First-principles data

## 3C-silicon carbide, F interstitial defect (F$_\text{i}$), charge state -1, free-carrier scattering neglected
r2SCAN + T-matrix and Boltzmann transport results
remark: this method missed its lab check on dopants that give free carriers; the defect's scattering is probably a little low; may not be converged in the phonon mesh
number density of defects degrading the 300 K lattice thermal conductivity by 10%: 1.2e+19 cm⁻³
number density of defects degrading the 300 K lattice thermal conductivity by 50%: 2.2e+20 cm⁻³